At the r2SCAN+U level, Na2LiMnF6 (P21/c) shows an n-type DOS effective mass of 15 m₀, a conduction-band effective DOS at 300 K of 1.5e+21 cm⁻³, an energy difference from the first conduction band to the next with the same spin of 0.00 eV, an absolute energy difference between the majority- and minority-spin conduction band edges of 2.05 eV, an effective hole mass of 7.8 m₀ and a valence band DOS mass of 4.7 m₀.
At the r2SCAN+rVV10 level, Al2BiSb (I-42d) shows an n-type DOS effective mass of 0.075 m₀, a conduction-band effective DOS at 300 K of 5.2e+17 cm⁻³, an E_CB2 − E_CB1 of 0.12 eV, an effective hole mass of 0.36 m₀, a valence band DOS mass of 1.1 m₀ and an effective density of states in the valence band at 300 K of 2.8e+19 cm⁻³.
According to r2SCAN+rVV10, Br8Hg3K2 (C2/m) has an n-type DOS effective mass of 0.53 m₀, a conduction-band effective DOS at 300 K of 9.8e+18 cm⁻³, an E_CB2 − E_CB1 of 0.74 eV, an effective hole mass of 1.8 m₀, a valence band DOS mass of 2.1 m₀ and an effective density of states in the valence band at 300 K of 7.9e+19 cm⁻³.
At the r2SCAN+U level, PbNiPdO4 (Imma) shows an n-type DOS effective mass of 0.84 m₀, a conduction-band effective DOS at 300 K of 1.9e+19 cm⁻³, an energy difference from the first conduction band to the next with the same spin of 0.07 eV, an effective hole mass of 0.75 m₀, a valence band DOS mass of 2.1 m₀ and an effective density of states in the valence band at 300 K of 7.8e+19 cm⁻³.
According to r2SCAN+rVV10, C32H24N2O14Rh2 (P-1) has an n-type DOS effective mass of 14 m₀, a conduction-band effective DOS at 300 K of 1.3e+21 cm⁻³, an energy difference from the first conduction band to the next with the same spin of 0.00 eV, an absolute energy difference between the majority- and minority-spin conduction band edges of 1.04 eV, an effective hole mass of 2.4 m₀ and a valence band DOS mass of 7.1 m₀.
At the DFT (r2SCAN) level, AuKO8Se2 (C2/m) shows an n-type DOS effective mass of 6.2 m₀, a conduction-band effective DOS at 300 K of 3.9e+20 cm⁻³, an E_CB2 − E_CB1 of 3.06 eV, an effective hole mass of 5.1 m₀, a valence band DOS mass of 12 m₀ and an effective density of states in the valence band at 300 K of 1e+21 cm⁻³.
According to r2SCAN+U+rVV10, SrCa2MnBr8 (P2/m) has an n-type DOS effective mass of 3.2 m₀, a conduction-band effective DOS at 300 K of 1.5e+20 cm⁻³, an energy difference from the first conduction band to the next with the same spin of 0.02 eV, an effective hole mass of 9.0 m₀, a valence band DOS mass of 10 m₀ and an effective density of states in the valence band at 300 K of 7.9e+20 cm⁻³.
According to DFT (r2SCAN), Cd2Na2O6Po (C2/m) has an n-type DOS effective mass of 0.43 m₀, a conduction-band effective DOS at 300 K of 7e+18 cm⁻³, an E_CB2 − E_CB1 of 3.35 eV, an effective hole mass of 6.7 m₀, a valence band DOS mass of 8.7 m₀ and an effective density of states in the valence band at 300 K of 6.4e+20 cm⁻³.
According to DFT (r2SCAN), BiK4O12Pu3 (I4/mmm) has an n-type DOS effective mass of 1.3 m₀, a conduction-band effective DOS at 300 K of 3.5e+19 cm⁻³, an energy difference from the first conduction band to the next with the same spin of 0.00 eV, an absolute energy difference between the majority- and minority-spin conduction band edges of 0.22 eV, an effective hole mass of 4.2 m₀ and a valence band DOS mass of 4.9 m₀.
According to DFT (r2SCAN), BaCuH4K (P2_1/m) has an n-type DOS effective mass of 1.8 m₀, a conduction-band effective DOS at 300 K of 6.1e+19 cm⁻³, an E_CB2 − E_CB1 of 0.00 eV, an effective hole mass of 2.4 m₀, a valence band DOS mass of 3.6 m₀ and an effective density of states in the valence band at 300 K of 1.7e+20 cm⁻³.
At the r2SCAN+U level, NiO9P3 (Pccn) shows an n-type DOS effective mass of 4.8 m₀, a conduction-band effective DOS at 300 K of 2.6e+20 cm⁻³, an energy difference from the first conduction band to the next with the same spin of 0.60 eV, an effective hole mass of 3.2 m₀, a valence band DOS mass of 4.1 m₀ and an effective density of states in the valence band at 300 K of 2.1e+20 cm⁻³.
At the r2SCAN+U level, BiMn2ScO6 (R3) shows an n-type DOS effective mass of 2.1 m₀, a conduction-band effective DOS at 300 K of 7.7e+19 cm⁻³, an energy difference from the first conduction band to the next with the same spin of 0.92 eV, an absolute energy difference between the majority- and minority-spin conduction band edges of 1.56 eV, an effective hole mass of 0.89 m₀ and a valence band DOS mass of 1.8 m₀.
At the r2SCAN+U level, MoO8P2Pb (C2/c) shows an n-type DOS effective mass of 8.6 m₀, a conduction-band effective DOS at 300 K of 6.3e+20 cm⁻³, an energy difference from the first conduction band to the next with the same spin of 0.00 eV, an effective hole mass of 7.6 m₀, a valence band DOS mass of 9.9 m₀ and an effective density of states in the valence band at 300 K of 7.8e+20 cm⁻³.
According to r2SCAN+U+rVV10, NaCa2TiCl8 (P2/m) has an n-type DOS effective mass of 16 m₀, a conduction-band effective DOS at 300 K of 1.6e+21 cm⁻³, an energy difference from the first conduction band to the next with the same spin of 0.05 eV, a valence band DOS mass of 16 m₀, an effective density of states in the valence band at 300 K of 1.5e+21 cm⁻³ and a spacing between the uppermost valence band and the next one of like spin of 1.39 eV.
According to r2SCAN+rVV10, O3PSTl3 (P6_3) has an n-type DOS effective mass of 0.61 m₀, a conduction-band effective DOS at 300 K of 1.2e+19 cm⁻³, an E_CB2 − E_CB1 of 0.46 eV, an effective hole mass of 1.5 m₀, a valence band DOS mass of 3.1 m₀ and an effective density of states in the valence band at 300 K of 1.4e+20 cm⁻³.
According to r2SCAN+rVV10, C7H6N2S2 (P2_1/c) has an n-type DOS effective mass of 2.6 m₀, a conduction-band effective DOS at 300 K of 1.1e+20 cm⁻³, an E_CB2 − E_CB1 of 0.00 eV, an effective hole mass of 2.3 m₀, a valence band DOS mass of 3.2 m₀ and an effective density of states in the valence band at 300 K of 1.4e+20 cm⁻³.